| formula | system | method | remark | result |
|---|---|---|---|---|
| amorphous mixed oxide of indium, gallium and zinc in the atomic proportions 2:1:1 | mean spectrum of 8 random O atoms, defect-free, quenched sample 7, 1 eV broadening, energy scale calibrated to ZnO's measured peak | r2SCAN with half a core hole | not checked against measurements; a learned potential made the glass | height of the only peak in the O K-edge absorption cross-section 0.98 Mb |
| InGaZnO₄ (amorphous, low density, 5.24 g/cm³) | O atom (neighbours Zn at 1.95 Å (which has 4 O), Zn at 1.98 Å (4 O), In at 2.09 Å (5 O), In at 2.24 Å (6 O)), defect-free, quenched sample 6, 1 eV broadening, energy scale calibrated to ZnO's measured peak | r2SCAN with a full core hole | not checked against measurements; a learned potential made the glass | O K-edge XANES peak height (absolute cross section, peak 1 of 2) 1.07 Mb; oxygen K-edge photoabsorption cross section at peak 2 of 2 0.85 Mb |
| In-Ga-O in the amorphous phase (In:Ga at. ratio 1:2) | O atom (neighbours Ga at 1.96 Å (which has 5 O), Ga at 2.02 Å (5 O), In at 2.14 Å (5 O), Ga at 2.24 Å (6 O)), defect-free, quenched sample 1, 1 eV broadening, energy scale calibrated to ZnO's measured peak | r2SCAN with half a core hole | not checked against measurements; a learned potential made the glass | O K-edge XANES peak height (absolute cross section, peak 1 of 3) 1.48 Mb; oxygen K-edge photoabsorption cross section at peak 2 of 3 0.89 Mb; O K-edge NEXAFS cross section at the 3rd of 3 maxima 0.50 Mb |
| amorphous-phase Ga₂O₃ | O atom (neighbours Ga at 1.83 Å (which has 4 O), Ga at 2.01 Å (5 O), Ga at 2.10 Å (5 O); 2.22 Å from the defect) at an O vacancy (charge +2; the missing O was bonded to 3 Ga; nearest metals Ga at 1.8 Å, Ga at 2.5 Å, Ga at 2.5 Å, Ga at 2.5 Å and Ga at 3.1 Å), 1 eV broadening, energy scale calibrated to ZnO's measured peak | r2SCAN with a full core hole | not checked against measurements; a learned potential made the glass; includes a lasting rearrangement of the glass | O K-edge XANES peak height (absolute cross section, peak 1 of 4) 1.13 Mb; oxygen K-edge photoabsorption cross section at peak 2 of 4 1.10 Mb; O K-edge NEXAFS cross section at the 3rd of 4 maxima 0.81 Mb; O K-edge XAS peak cross-section (peak 4 of 4) 0.36 Mb |
| amorphous mixed oxide of indium, gallium and zinc in the atomic proportions 10:1:1 | O atom (neighbours In at 2.15 Å (which has 5 O), In at 2.17 Å (6 O), In at 2.20 Å (6 O), In at 2.24 Å (6 O)), defect-free, quenched sample 7, 1 eV broadening, energy scale calibrated to ZnO's measured peak | LAK with a full core hole on r2SCAN geometries | not checked against measurements; a learned potential made the glass | O K-edge XANES peak height (absolute cross section, peak 1 of 3) 1.05 Mb; oxygen K-edge photoabsorption cross section at peak 2 of 3 0.53 Mb; O K-edge NEXAFS cross section at the 3rd of 3 maxima 0.74 Mb |
| Ga-Zn-O in the amorphous phase (Ga:Zn at. ratio 1:2) | O atom (neighbours Ga at 1.81 Å (which has 4 O), Zn at 1.93 Å (4 O), Zn at 2.02 Å (5 O), Zn at 2.10 Å (5 O)), defect-free, quenched sample 3, 1 eV broadening, energy scale calibrated to ZnO's measured peak | r2SCAN with a full core hole | not checked against measurements; a learned potential made the glass | O K-edge XANES peak height (absolute cross section, peak 1 of 4) 0.93 Mb; oxygen K-edge photoabsorption cross section at peak 2 of 4 0.91 Mb; O K-edge NEXAFS cross section at the 3rd of 4 maxima 0.68 Mb; O K-edge XAS peak cross-section (peak 4 of 4) 0.75 Mb |
| In-Zn-O in the amorphous phase (In:Zn at. ratio 2:1) | O atom (neighbours In at 2.09 Å (which has 5 O), In at 2.17 Å (5 O), In at 2.19 Å (6 O), In at 2.35 Å (6 O)), defect-free, quenched sample 7, 1 eV broadening, energy scale calibrated to ZnO's measured peak | r2SCAN with a full core hole | not checked against measurements; a learned potential made the glass | O K-edge XANES peak height (absolute cross section, peak 1 of 3) 1.21 Mb; oxygen K-edge photoabsorption cross section at peak 2 of 3 0.71 Mb; O K-edge NEXAFS cross section at the 3rd of 3 maxima 0.57 Mb |
| amorphous mixed oxide of indium, gallium and zinc in the atomic proportions 1:1:2 | O atom (neighbours Ga at 1.86 Å (which has 4 O), Zn at 1.94 Å (4 O), Zn at 2.01 Å (4 O), In at 2.32 Å (6 O)), defect-free, quenched sample 7, 1 eV broadening, energy scale calibrated to ZnO's measured peak | r2SCAN with a full core hole | not checked against measurements; a learned potential made the glass | O K-edge XANES peak height (absolute cross section, peak 1 of 2) 1.20 Mb; oxygen K-edge photoabsorption cross section at peak 2 of 2 1.16 Mb |
| amorphous Ga-Zn oxide (Ga:Zn = 1:1) | O atom (neighbours Ga at 1.80 Å (which has 4 O), Zn at 1.88 Å (4 O), Zn at 2.03 Å (4 O)), defect-free, quenched sample 2, 1 eV broadening, energy scale calibrated to ZnO's measured peak | r2SCAN with half a core hole | not checked against measurements; a learned potential made the glass | O K-edge XANES peak height (absolute cross section, peak 1 of 3) 1.32 Mb; oxygen K-edge photoabsorption cross section at peak 2 of 3 0.68 Mb; O K-edge NEXAFS cross section at the 3rd of 3 maxima 0.51 Mb |
| amorphous mixed oxide of indium, gallium and zinc in the atomic proportions 2:3:1 | O atom (neighbours Zn at 1.88 Å (which has 4 O), In at 2.07 Å (5 O), In at 2.09 Å (6 O)), defect-free, quenched sample 4, 1 eV broadening, energy scale calibrated to ZnO's measured peak | r2SCAN with half a core hole | not checked against measurements; a learned potential made the glass | O K-edge XANES peak height (absolute cross section, peak 1 of 4) 1.14 Mb; oxygen K-edge photoabsorption cross section at peak 2 of 4 0.66 Mb; O K-edge NEXAFS cross section at the 3rd of 4 maxima 0.74 Mb; O K-edge XAS peak cross-section (peak 4 of 4) 0.54 Mb |
| amorphous In-Zn oxide (In:Zn = 1:2) | O atom (neighbours Zn at 1.97 Å (which has 4 O), Zn at 2.05 Å (4 O), Zn at 2.07 Å (5 O), In at 2.10 Å (6 O)), defect-free, quenched sample 5, 1 eV broadening, energy scale calibrated to ZnO's measured peak | r2SCAN with a full core hole | not checked against measurements; a learned potential made the glass | O K-edge XANES peak height (absolute cross section, peak 1 of 3) 1.08 Mb; oxygen K-edge photoabsorption cross section at peak 2 of 3 0.78 Mb; O K-edge NEXAFS cross section at the 3rd of 3 maxima 0.38 Mb |
| amorphous mixed oxide of indium, gallium and zinc in the atomic proportions 1:3:2 | O atom (of a hydroxyl; neighbours Ga at 1.91 Å (which has 5 O), Zn at 2.07 Å (5 O); H at 0.971 Å; 0.97 Å from the defect) at interstitial H (charge +1; as a hydroxyl; nearest metals Ga at 2.3 Å, Ga at 2.4 Å, Zn at 2.5 Å, Zn at 2.9 Å and Ga at 3.1 Å), 1 eV broadening, energy scale calibrated to ZnO's measured peak | LAK with a full core hole on r2SCAN geometries | not checked against measurements; a learned potential made the glass; includes a lasting rearrangement of the glass | O K-edge XANES peak height (absolute cross section, peak 1 of 3) 1.57 Mb; oxygen K-edge photoabsorption cross section at peak 2 of 3 0.80 Mb; O K-edge NEXAFS cross section at the 3rd of 3 maxima 0.79 Mb |
| amorphous mixed oxide of indium, gallium and zinc in the atomic proportions 3:1:2 | O atom (neighbours Zn at 1.92 Å (which has 4 O), Ga at 2.06 Å (5 O), In at 2.11 Å (6 O), In at 2.12 Å (6 O)), defect-free, quenched sample 7, 1 eV broadening, energy scale calibrated to ZnO's measured peak | r2SCAN with half a core hole | not checked against measurements; a learned potential made the glass | O K-edge XANES peak height (absolute cross section, peak 1 of 2) 1.01 Mb; oxygen K-edge photoabsorption cross section at peak 2 of 2 1.08 Mb |
| Ga-Zn-O in the amorphous phase (Ga:Zn at. ratio 5:1) | O atom (neighbours Ga at 1.81 Å (which has 4 O), Ga at 1.83 Å (4 O), Zn at 2.08 Å (5 O); 2.68 Å from the defect) at an O vacancy (charge 0; the missing O was bonded to 3 Ga; nearest metals Ga at 1.6 Å, Ga at 1.7 Å, Ga at 2.3 Å, Ga at 3.2 Å and Ga at 3.3 Å), 1 eV broadening, energy scale calibrated to ZnO's measured peak | LAK with a full core hole on r2SCAN geometries | not checked against measurements; a learned potential made the glass; includes a lasting rearrangement of the glass | O K-edge XANES peak height (absolute cross section, peak 1 of 4) 0.87 Mb; oxygen K-edge photoabsorption cross section at peak 2 of 4 0.68 Mb; O K-edge NEXAFS cross section at the 3rd of 4 maxima 0.58 Mb; O K-edge XAS peak cross-section (peak 4 of 4) 0.48 Mb |
| amorphous mixed oxide of indium, gallium and zinc in the atomic proportions 5:1:6 | O atom (neighbours Zn at 1.96 Å (which has 4 O), Zn at 1.98 Å (4 O), Zn at 2.03 Å (5 O), In at 2.14 Å (5 O)), defect-free, quenched sample 7, 1 eV broadening, energy scale calibrated to ZnO's measured peak | r2SCAN with a full core hole | not checked against measurements; a learned potential made the glass | O K-edge XANES peak height (absolute cross section, peak 1 of 2) 1.51 Mb; oxygen K-edge photoabsorption cross section at peak 2 of 2 0.57 Mb |
| amorphous mixed oxide of indium, gallium and zinc in the atomic proportions 1:4:1 | O atom (of a hydroxyl; neighbours Ga at 1.93 Å (which has 4 O), Ga at 1.98 Å (5 O); H at 1.003 Å; 1.0 Å from the defect) at interstitial H (charge +1; as a hydroxyl; nearest metals Ga at 2.3 Å, Ga at 2.4 Å, Ga at 2.7 Å, Ga at 3.0 Å and Ga at 3.0 Å), 1 eV broadening, energy scale calibrated to ZnO's measured peak | r2SCAN with half a core hole | not checked against measurements; a learned potential made the glass | O K-edge XANES peak height (absolute cross section, peak 1 of 2) 1.10 Mb; oxygen K-edge photoabsorption cross section at peak 2 of 2 1.78 Mb |
| In-Ga-O in the amorphous phase (In:Ga at. ratio 1:5) | O atom (neighbours Ga at 1.84 Å (which has 5 O), Ga at 1.92 Å (5 O), In at 2.07 Å (5 O)), defect-free, quenched sample 1, 1 eV broadening, energy scale calibrated to ZnO's measured peak | LAK with a full core hole on r2SCAN geometries | not checked against measurements; a learned potential made the glass | O K-edge XANES peak height (absolute cross section, peak 1 of 3) 1.18 Mb; oxygen K-edge photoabsorption cross section at peak 2 of 3 0.80 Mb; O K-edge NEXAFS cross section at the 3rd of 3 maxima 0.63 Mb |
| amorphous mixed oxide of indium, gallium and zinc in the atomic proportions 3:1:1 | O atom (neighbours Zn at 1.93 Å (which has 4 O), In at 2.10 Å (5 O), In at 2.18 Å (6 O), In at 2.22 Å (6 O)), defect-free, quenched sample 5, 1 eV broadening, energy scale calibrated to ZnO's measured peak | LAK with a full core hole on r2SCAN geometries | not checked against measurements; a learned potential made the glass | O K-edge XANES peak height (absolute cross section, peak 1 of 3) 1.09 Mb; oxygen K-edge photoabsorption cross section at peak 2 of 3 0.78 Mb; O K-edge NEXAFS cross section at the 3rd of 3 maxima 0.74 Mb |
| amorphous In-Zn oxide (In:Zn = 1:3) | O atom (neighbours Zn at 1.86 Å (which has 3 O), Zn at 1.95 Å (4 O), Zn at 2.02 Å (4 O), Zn at 2.12 Å (5 O); 2.69 Å from the defect) at an O vacancy (charge +2; the missing O was bonded to 1 In and 3 Zn; nearest metals Zn at 2.2 Å, Zn at 2.4 Å, Zn at 2.4 Å, In at 2.6 Å and Zn at 3.1 Å), 1 eV broadening, energy scale calibrated to ZnO's measured peak | r2SCAN with half a core hole | not checked against measurements; a learned potential made the glass | O K-edge XANES peak height (absolute cross section, peak 1 of 5) 1.01 Mb; oxygen K-edge photoabsorption cross section at peak 2 of 5 0.78 Mb; O K-edge NEXAFS cross section at the 3rd of 5 maxima 0.57 Mb; O K-edge XAS peak cross-section (peak 4 of 5) 0.74 Mb; O K-edge XAS peak cross-section (peak 5 of 5) 0.69 Mb |
| Ga-Zn-O in the amorphous phase (Ga:Zn at. ratio 2:1) | O atom (neighbours Ga at 1.89 Å (which has 4 O), Ga at 1.91 Å (4 O), Ga at 1.92 Å (4 O), Zn at 2.41 Å (4 O)), defect-free, quenched sample 7, 1 eV broadening, energy scale calibrated to ZnO's measured peak | r2SCAN with half a core hole | not checked against measurements; a learned potential made the glass | O K-edge XANES peak height (absolute cross section, peak 1 of 3) 1.72 Mb; oxygen K-edge photoabsorption cross section at peak 2 of 3 1.33 Mb; O K-edge NEXAFS cross section at the 3rd of 3 maxima 0.74 Mb |
| amorphous-phase In₂O₃ | O atom (neighbours In at 2.12 Å (which has 6 O), In at 2.13 Å (5 O), In at 2.17 Å (6 O), In at 2.17 Å (6 O)), defect-free, quenched sample 6, 1 eV broadening, energy scale calibrated to ZnO's measured peak | r2SCAN with a full core hole | not checked against measurements; a learned potential made the glass | O K-edge XANES peak height (absolute cross section, peak 1 of 3) 1.19 Mb; oxygen K-edge photoabsorption cross section at peak 2 of 3 0.70 Mb; O K-edge NEXAFS cross section at the 3rd of 3 maxima 0.75 Mb |
| amorphous In-Ga-Zn oxide (In:Ga:Zn = 1:2:1) | O atom (neighbours Ga at 1.85 Å (which has 4 O), Ga at 1.94 Å (5 O), In at 2.20 Å (6 O)), defect-free, quenched sample 6, 1 eV broadening, energy scale calibrated to ZnO's measured peak | r2SCAN with a full core hole | not checked against measurements; a learned potential made the glass | O K-edge XANES peak height (absolute cross section, peak 1 of 3) 1.29 Mb; oxygen K-edge photoabsorption cross section at peak 2 of 3 0.66 Mb; O K-edge NEXAFS cross section at the 3rd of 3 maxima 0.64 Mb |
| Ga-Zn-O in the amorphous phase (Ga:Zn at. ratio 1:5) | O atom (neighbours Zn at 1.92 Å (which has 4 O), Ga at 1.96 Å (5 O), Zn at 2.05 Å (4 O), Zn at 2.11 Å (4 O)), defect-free, quenched sample 6, 1 eV broadening, energy scale calibrated to ZnO's measured peak | r2SCAN with a full core hole | not checked against measurements; a learned potential made the glass | O K-edge XANES peak height (absolute cross section, peak 1 of 4) 1.03 Mb; oxygen K-edge photoabsorption cross section at peak 2 of 4 0.80 Mb; O K-edge NEXAFS cross section at the 3rd of 4 maxima 0.31 Mb; O K-edge XAS peak cross-section (peak 4 of 4) 0.43 Mb |
| amorphous mixed oxide of indium, gallium and zinc in the atomic proportions 4:1:1 | O atom (neighbours In at 2.09 Å (which has 6 O), In at 2.16 Å (5 O), In at 2.18 Å (5 O), In at 2.26 Å (7 O)), defect-free, quenched sample 7, rearranged to a lower form, 1 eV broadening, energy scale calibrated to ZnO's measured peak | r2SCAN with half a core hole | not checked against measurements; a learned potential made the glass | O K-edge XANES peak height (absolute cross section, peak 1 of 2) 0.88 Mb; oxygen K-edge photoabsorption cross section at peak 2 of 2 1.40 Mb |